Computed values

[LAK] Mn4Be3Si3O12Se (P-43n) (remark: not the ground state; doubtful: it includes the strain energy of another functional's geometry): ΔEf = -2.68 eV per atom
[r²SCAN+SOC] La3PSe2 (C2/m) (remark: doubtful: it includes the strain energy of another functional's geometry): ΔEf = -2.18 eV per atom
[MACE-MPA-0 (machine-learned potential)] Na10KCsAs4 (C2/m): ΔEf = -0.37 eV per atom
[r2SCAN] Rh8W (I4/mmm): ΔEf = -0.15 eV per atom
[PBEsol] MnK2Cl4Br2 (I4/mmm): ΔEf = -1.41 eV per atom
[r2SCAN] MgCd3Hf4Bi4 (Amm2): ΔEf = -0.17 eV per atom
[r²SCAN+SOC] AlTa (P63/mmc) (remark: doubtful: it includes the strain energy of another functional's geometry): ΔEf = -0.24 eV per atom [measured: AlTa (phase not stated): formation enthalpy = -19.2 kcal/mol (298 K)]
[OFR2] K3Rb2AuO2Te (P-4m2): ΔEf = -1.10 eV per atom
[r²SCAN+SOC] AlCu6Y2 (P-3m1) (remark: doubtful: it includes the strain energy of another functional's geometry): ΔEf = -0.25 eV per atom
[MACE-MPA-0 (machine-learned potential)] Co4Rh3Ru5 (P3m1): ΔEf = 0.07 eV per atom
[rVV10] Sn2TaZrSe8 (P2/m): ΔEf = -0.63 eV per atom
[RPA@r²SCAN] AlV2TaNb2 (C2/m): ΔEf = -0.07 eV per atom